Simulation summary

InGaZnO4 in a low-density amorphous state at 5.53 g/cm³, O atom (neighbours Ga at 1.83 Å (which has 4 O), Ga at 1.88 Å (4 O), Zn at 2.07 Å (5 O); 3.77 Å from the defect) at an O vacancy (charge 0; the missing O was bonded to 1 In, 2 Ga and 1 Zn; nearest metals Zn at 1.5 Å, Ga at 1.7 Å, Ga at 2.3 Å, In at 2.4 Å and Ga at 3.7 Å) / HSE06 ΔSCF on r2SCAN geometries (remark: not checked against measurements; a learned potential made the glass) / core-level O 1s binding-energy shift (relative to its element's mean in the defect-free film): 0.12 eV